Task: estimate the ωB97X-D3(BJ) result for the gas-phase addition pathway from OsO<sub>4</sub> + H<sub>2</sub>O to OsO<sub>3</sub>(OH)<sub>2</sub>.
Answer: entropy of reaction at 298 K and 1 bar -134.3 J/(mol K) and reaction zero-point energy change ΔE<sub>ZPE</sub> 12.0 kJ mol⁻¹

Q: What does HSE06 on r²SCAN geometries give for an O atom (bonded to 2 In and 1 Ga; 2.99 Å from the defect) at interstitial H (charge -1; as H on metal; nearest metals Ga at 1.7 Å, In at 2.0 Å, In at 2.7 Å, Ga at 3.0 Å and In at 3.6 Å) in amorphous In-Ga-O with In:Ga = 1:1 (remark: such values missed their lab check; a learned potential made the glass; usually not the lowest form at this charge; the sign means little, as η is near 1)?
A: The ¹⁷O C_Q is -5.07 MHz.

Task: estimate the PBEsol (partly with r²SCAN force constants) + T-matrix and Boltzmann transport result for a substitutional In atom (InGe) in Ge (charge -1, no free-carrier scattering, 1e20 defects/cm³) (remark: the same calculation in r2SCAN missed its lab check on dopants that give free carriers; the host's gap nearly or wholly closes in this functional).
Answer: phonon thermal conductivity at 200 K 54.2 W/mK, phonon thermal conductivity at 400 K 27.8 W/mK and phonon thermal conductivity at 600 K 18.4 W/mK

Q: What does r²SCAN on r²SCAN+rVV10 geometries give for a surface Co atom (bonded to 3 H and 9 Co; level with the surface's top heavy atom; one of 16 alike) of Co(0001) with 1 ML of H in fcc sites?
A: The ground-state q<sub>Bader</sub>(Co) is 0.24 e, the Bader charge of Co with the core hole (hole charge included) is 0.09 e, the local spin magnetic moment on Co in the ground state is 1.67 μ_B and the local spin moment of Co in the presence of the core hole is 0.31 μ_B.

Q: What does LAK with a full core hole on r²SCAN geometries give for an O atom (neighbours Ga at 1.93 Å (which has 5 O), In at 2.13 Å (6 O), In at 2.16 Å (6 O), Zn at 2.31 Å (5 O)) in amorphous indium gallium zinc oxide with an atomic ratio of In:Ga:Zn = 3:1:2 (defect-free, quenched sample 1, 1 eV broadening, energy scale calibrated to ZnO's measured peak) (remark: not checked against measurements; a learned potential made the glass)?
A: The O K-edge absorption intensity at the top of peak 1 of 2 (as a cross section) is 0.96 Mb and the O K-edge XANES peak height (absolute cross section, 2nd of 2 peaks) is 0.85 Mb.

Task: estimate the r²SCAN+rVV10 result for tetrakis(dimethylamido)hafnium adsorbed on a full inhibitor layer of ethanol (bound by EtOH + OH* → C2H5O* + H2O; 5.6 per nm²), less one molecule per cell, on Cu<sub>2</sub>O(100) with bridging OH at an areal density of 5.6/nm², standing in for copper's native oxide (1.43 nm² cell).
Answer: interatomic distance of the closest molecule–surface hydrogen–hydrogen pair 2.16 Å, elevation of the precursor's Hf above the highest non-hydrogen atom of the undisturbed layer 3.6 Å and net Bader charge of the adsorbed molecule 0.01 e

Task: estimate the ωB97X-D3(BJ) result for gaseous Mo(O2CH)⁺ (quintet, cation of: (formato)molybdenum).
Answer: Mo–O distance (center to ligand) 2.048 Å and O-Mo-O bond angle 64 deg

Q: What does r2SCAN meta-GGA give for an H atom (neighbours Ga at 1.90 Å (which has 5 O); nearest O at 2.36 and 2.55 Å) with the most spin in its sphere at interstitial H (charge 0; as H on metal; nearest metals Ga at 1.9 Å, Zn at 2.6 Å, Ga at 2.7 Å, Ga at 2.8 Å and In at 2.9 Å) in amorphous indium gallium zinc oxide with an atomic ratio of In:Ga:Zn = 2:1:1 (remark: a learned potential made the glass; this form is never the stable one in HSE06)?
A: The spin-up minus spin-down s-electron count in the atomic PAW sphere is 0.294 electrons.

Task: estimate the LAK on r²SCAN geometries result for a Zn atom (bonded to 3 O and 1 H; to 4 O without the defect; 1.96 Å from the defect) at an O vacancy holding two H (charge 0; as two H on metals; the missing O was bonded to 1 Ga and 2 Zn; nearest metals Zn at 1.8 Å, Zn at 1.9 Å, Ga at 2.4 Å, Zn at 3.3 Å and Ga at 3.3 Å) in amorphous indium gallium zinc oxide with an atomic ratio of In:Ga:Zn = 1:1:4 (remark: such values missed their lab check; a learned potential made the glass).
Answer: ⁶⁷Zn C_Q 41.0 MHz

Task: estimate the ωB97M-V//ωB97X-D3(BJ) result for the gas-phase dissociation Si(O)MeF → SiOF + CH3 (remark: not checked against measurements).
Answer: dissociation energy at 0 K 3.81 eV

Q: What does HSE06 on r²SCAN geometries give for an O atom (bonded to 1 In and 2 Ga; 2.87 Å from the defect) at an O vacancy (charge 0; the missing O was bonded to 1 In, 1 Ga and 2 Zn; nearest metals Ga at 1.7 Å, Zn at 1.9 Å, Zn at 2.0 Å, In at 2.9 Å and Ga at 3.2 Å) in amorphous In-Ga-Zn oxide (In:Ga:Zn = 4:2:3) (remark: such values missed their lab check; a learned potential made the glass)?
A: The ¹⁷O C_Q is 5.17 MHz.

Q: What does r²SCAN+rVV10 give for CO adsorbate on clean α-quartz SiO<sub>2</sub>(0001), siloxane-terminated (coverage 0.70 per nm², intact) (remark: not checked against measurements)?
A: The adsorption energy E<sub>ads</sub> (negative = exothermic) is -0.13 eV.

Q: What does r²SCAN-D4//ωB97X-D3(BJ) give for the gas-phase EI fragmentation pathway RuH<sub>2</sub> + e⁻ → RuH + H⁺ + 2e⁻ (remark: not checked against measurements)?
A: The thermodynamic threshold energy at 0 K is 16.26 eV.

Q: What does RPBE give for Cu_5 on TiN(111) whose next N layer is fully replaced by F (unreacted with the surface) (remark: the same calculation in r2SCAN+rVV10 missed its lab check; the program warned about an electronic state; an idealized termination; the flat form isn't level)?
A: The energy of the heaped or upright form less the flat-lying form is 0.29 eV.

Task: estimate the HISS result for a Si dangling bond (backed by three Si, a model of the Pb1 centre) near the interface of model 3 of the SiO<sub>2</sub>/Si(001) interface (1.1 Å into the Si from interface 1, Fermi level at the VBM of Si, against H2 molecules) (remark: one site in one model; not checked against measurements).
Answer: E<sub>f</sub> from the H-passivated site, q = +1 0.90 eV, E<sub>f</sub> from the H-passivated site, q = 0 1.12 eV and E<sub>f</sub> from the H-passivated site, q = -1 2.53 eV

Task: estimate the rev-vdW-DF2 result for Bi-for-Te substitution in a freestanding 2H-phase MoTe<sub>2</sub> monolayer (remark: not checked against measurements).
Answer: q = 0 formation energy w.r.t. solid Bi and solid Te 1.45 eV

Task: estimate the ωB97M-V/SMD//B3LYP-D4 with no outer waters result for the aqueous conversion of [Ru(C3H3O4)(H2O)4]²⁺ (octahedral, doublet, ligand bound by 2 carboxyl O, protonated at carboxyl O) to [Ru(C3H3O4)(H2O)5]²⁺ (octahedral, doublet, ligand bound by 1 carboxyl O, protonated at carboxyl O) (balanced by liquid water; ligand, in any protonation state: malonate) (remark: not checked against measurements).
Answer: standard Gibbs free energy change at 25 °C 0.6 kJ mol⁻¹

Task: estimate the DD-r²SCAN result for a B-for-Al substitution neighboring a vacant Al site (BAl–VAl) in Al1 N1 (in its lowest form at each charge) (remark: not checked against measurements).
Answer: lowest of the three principal elastic dipole components, charge -1, Fermi level pinned to the VBM (positive = lattice dilation) -17.3 eV, intermediate principal value of the elastic dipole tensor (positive = expansive) for charge state -1, Fermi level at the VBM -5.3 eV and largest principal value of the elastic dipole tensor in charge state -1 with the Fermi level at the VBM (positive for lattice expansion) -0.6 eV

Task: estimate the a collision-limit estimate on r²SCAN-D4//PBE0-D3(BJ) with Lindemann falloff result for the gas-phase reaction Al(CH3CH(CH3)O)Cl2 → AlCl2 + CH3CH(CH3)O (remark: not checked against measurements).
Answer: log10 of the upper limit to the rate constant in s⁻¹ at 300 °C in 100 Pa of N<sub>2</sub> -21.1

Task: estimate the r²SCAN + T-matrix and Boltzmann transport result for a Fe-for-B substitution (FeB) in cubic BAs (F-43m, no. 216) (neutral, 1 unpaired electron) (remark: this method missed its lab check; leaves out scattering by the defect's spin or reorientation; rough, as its spin state depends on the k-points).
Answer: defect concentration n<sub>d</sub> that lowers κ<sub>L</sub> by 10% at room temperature 3.5e+17 cm⁻³ and defect concentration n<sub>d</sub> that lowers κ<sub>L</sub> by 50% at room temperature 3.7e+18 cm⁻³

Task: estimate the PBE0-D3(BJ)//ωB97X-D3(BJ) result for gaseous TaF(OH)⁻ (triplet, anion of: fluoro(hydroxo)tantalum) (remark: the singlet is spin-contaminated, so the true gap is probably about twice this; a ground state's spin is unsure).
Answer: electronic energy difference (singlet minus triplet) 0.22 eV

Task: estimate the rev-vdW-DF2 result for MoF<sub>2</sub> adsorbed on the Mo/N-terminated (001) surface of β-Mo<sub>2</sub>N (remark: this method missed its lab check).
Answer: formation energy (reference species: Mo(s), HF(g), H<sub>2</sub>(g)) -1.83 eV

Q: What does HISS give for one added water molecule (whole or as two hydroxyls) in amorphous In2O3 (at a site beside a void where it rests at charge 0 as two hydroxyls, with O bonded to In at 2.15 Å, In at 2.17 Å, In at 2.19 Å, and O bonded to In at 2.14 Å, In at 2.17 Å) (remark: a learned potential made the glass; not checked against measurements, and a related check on crystals missed; one site in one model)?
A: The E<sub>2OH</sub> − E<sub>molecule</sub> is -0.90 eV.

Task: estimate the HSE06 on r²SCAN geometries result for an O atom (bonded to 3 In; 2.68 Å from the defect) at interstitial H (charge -1; as H on metal; nearest metals Zn at 1.6 Å, In at 2.1 Å, Ga at 2.7 Å, In at 2.8 Å and In at 3.3 Å) in amorphous indium gallium zinc oxide with an atomic ratio of In:Ga:Zn = 2:2:1 (remark: such values missed their lab check; a learned potential made the glass; usually not the lowest form at this charge; includes a lasting rearrangement of the glass).
Answer: ¹⁷O C_Q 6.12 MHz

Q: What does rev-vdW-DF2 on r²SCAN+rVV10 geometries give for isolated W atom on defective free-standing ML 1H-WSe<sub>2</sub> (one V_Se, upper Se sublayer) (remark: not checked against measurements; from below, a trap on the path costs more to leave; assumes that the spin changes freely)?
A: The E<sub>a</sub> for penetration of the sheet from above, from the landing site is 3.90 eV and the energy barrier for penetration through the sheet from below, measured from the landing site is 0.19 eV.

Task: estimate the r²SCAN+rVV10//rev-vdW-DF2 result for c-[CH<sub>2</sub>CH<sub>2</sub>CH<sub>2</sub>CH<sub>2</sub>CH<sub>2</sub>CH] adsorbed on Mo<sub>3</sub>Si(110) with Si termination (remark: the same calculation in rev-vdW-DF2 missed its lab check).
Answer: formation energy (reference species: CH<sub>4</sub>(g), H<sub>2</sub>(g)) 4.12 eV

Task: estimate the DFT (PBEsol) result for Sb on Si's site in 3C-SiC (F-43m) (charge +1) (remark: from a small supercell, whose images affect the defect strongly).
Answer: Sb–C distance to the 4 nearest C neighbors 2.06 Å and force constant k of the Sb–C stretch (4 nearest C atoms) 13.6 eV/Å²

Q: What does r2SCAN meta-GGA give for monoclinic (P21/c) Hf0.5Zr0.5O2 with V on 12.5% of the cation sites and N on 6.25% of the anion sites (stress-free, one quasi-random Hf14Zr14V4O60N4 cell) (remark: not checked against measurements)?
A: The computed band gap (counting any defect levels) is 2.3 eV.

Q: What does CCSD(T)//ωB97X-D3(BJ) give for gaseous InCpMe (name: (cyclopentadienyl)(methyl)indium) (remark: not checked against measurements)?
A: The ionisation energy (vertical) is 6.52 eV, the IE_ad is 5.84 eV, the EA (vertical) is 1.11 eV, the adiabatic electron affinity (rearranged anion) is 1.85 eV and the VDE (rearranged anion) is 2.51 eV.

Q: What does HISS give for an O vacancy near the interface of amorphous HfO2 on amorphous InGaZnO4 (0.1 Å into the amorphous InGaZnO4 from interface 2, total charge +1, reaction: H in the O vacancy → the vacancy + H on a nearby anion) (remark: one path at one site in one model; not checked against measurements)?
A: The E<sub>TS</sub> − E<sub>IS</sub> is 1.43 eV.

Q: What does r²SCAN+rVV10 give for wurtzite AlN with silicon substituted on 6.25% of cation sites and a compensating cation-vacancy concentration of 2.08% of cation sites ((0001) film at 0% biaxial strain, one quasi-random Al44Si3N48 cell, single domain) (remark: not checked against measurements)?
A: The elastic stiffness C<sub>11</sub> is 397 GPa, the elastic stiffness C<sub>12</sub> is 136 GPa, the elastic stiffness C<sub>13</sub> is 104 GPa, the elastic stiffness C<sub>33</sub> is 374 GPa and the elastic stiffness C<sub>44</sub> is 119 GPa.

Task: estimate the r2SCAN meta-GGA result for a Zn atom (bonded to 4 O; 2.47 Å from the defect) at interstitial H (charge -1; as a hydroxyl; nearest metals In at 2.4 Å, Zn at 2.5 Å, Zn at 2.6 Å, Zn at 2.8 Å and Zn at 2.9 Å) in amorphous In-Zn-O with In:Zn = 1:3 (remark: such values missed their lab check; a learned potential made the glass; it may ionize in a larger cell; metals trap two of the electrons, and in HSE06 such forms are almost never as stable as charge +1; includes a lasting rearrangement of the glass).
Answer: ⁶⁷Zn C_Q -21.1 MHz and quadrupolar asymmetry 0.88